Calculations on CaNbVO₆ in No. 2 (P-1 order with 67% unlike pairs) with Hartree-Fock yield an onset of strong absorption (10 per μm) of 12.94 eV, a reflectance at 589 nm of 6.203 %, a refractive index at 589 nm of 1.663, an extinction coefficient at 589 nm of 0.000, a refractive index at 193 nm of 1.734 and an extinction coefficient at 193 nm of 0.000.

With MS1, we obtain for Si₇Ge₂Sn₅ in No. 160 (remark: doubtful: the gap is so narrow that the bands may be inverted) a hole mass (harmonic mean over directions) of 0.128 m_e.

With r²SCAN, we obtain for Ba₂CaTaS₆ in No. 12 a volume of 25.9 Å³/atom.

Calculations on SrAg₄Zn in No. 187 (+1% biaxial strain in the (0001) plane) with r2SCAN+SOC yield a computed band gap of 0.00 eV.

Calculations on CdMnO₃ in No. 140 (on the lattice of CdTiO3) with r²SCAN yield a magnetic moment of 0.60 μB/atom.

Calculations on MnFe₂CoNi in No. 42 (+2% uniaxial strain along [010], other dimensions held) with GGA-PBEsol yield a magnetic moment of 1.51 μB/atom.

Calculations on Mn2AlIn in P4/mmm with PET-OMat-S (machine-learned potential) (remark: without LO-TO splitting) yield a highest zone-center phonon of 268 cm-1.

Calculations on Sc₄BiS₃ in No. 139 (-1% uniaxial strain along [110]) with r²SCAN yield a lattice constant a of 5.471 Å, a lattice constant c of 10.85 Å, a density of 4.963 g/cm³, a mean distance to the nearest neighbour of 2.639 Å, a shortest distance from Bi to its first shell of neighbours of 2.735 Å and a longest distance from Bi to its first shell of neighbours of 2.911 Å.

Calculations on In5GaP3Sb3 in P3m1 with SevenNet-0 (machine-learned potential) yield a shear modulus (Hill average) of 13.22 GPa, a Young's modulus (Hill average) of 35.75 GPa, an elastic constant C11 of 59.30 GPa, an elastic constant C12 of 29.91 GPa, an elastic constant C13 of 29.28 GPa and an elastic constant C33 of 66.92 GPa.

With r²SCAN, we obtain for Zr₂WTi₂C₅ in No. 166 (at 12 GPa) a density of states within about 0.4 eV of the Fermi level of 0.222 states/eV per atom.

With r²SCAN, we obtain for Pd₂InSn in No. 123 a density of states within about 0.2 eV of the Fermi level of 0.358 states/eV per atom.

With DFT-LDA, we obtain for MgCrF5 in C2/c (spins up-up-down-down) a magnetic moment of 0.00 μB/atom.

With vdW-DF2, we obtain for NaLiCa₂Br₆ in No. 146 (remark: doubtful: it includes the strain energy of another functional's geometry) a formation energy of -2.19 eV/atom.

Calculations on Sc₂In₂GaN₅ in No. 166 with optB88-vdW (remark: doubtful) yield a hole mass (harmonic mean over directions) of 0.653 m_e.

Calculations on Ge₂PbC₂ in No. 46 (on the lattice of Ge2SnC2) with GGA-PBEsol yield a density of states within about 0.2 eV of the Fermi level of 0.362 states/eV per atom.

Calculations on Ge2Si3C7 in Amm2 (at 1 GPa) with DFT-LDA yield a computed band gap of 0.00 eV.

With r²SCAN, we obtain for HfZr6In in Amm2 a longest distance from Zr to its first shell of neighbours of 3.315 Å.

With TM, we obtain for sulphur (S) in No. 15 a computed smallest direct gap of 2.225 eV.

With r²SCAN, we obtain for alpha-La₂WO₆ (-1.5% biaxial strain in the (001) plane) a static dielectric constant of 21.3.

With GGA-PBEsol, we obtain for Sc2Y2GaN5 in R-3m (on the lattice of Sc2In2GaN5) a computed smallest direct gap of 0.916 eV.

With r²SCAN, we obtain for Ni₂CdZnSe₄ in No. 121 a density of states within about 0.2 eV of the Fermi level of 0.763 states/eV per atom.

With HSE, we obtain for Ga2NP in R3m (at 8 GPa) a density of states within about 0.2 eV of the Fermi level of 0.025 states/eV per atom.

Calculations on CaY₂GaO in No. 123 with MACE-MPA-0 (machine-learned potential) yield a volume of 21.2 Å³/atom.

Calculations on TlPbBr3 in Pnma with SevenNet-0 (machine-learned potential) yield a formation energy of -1.04 eV/atom.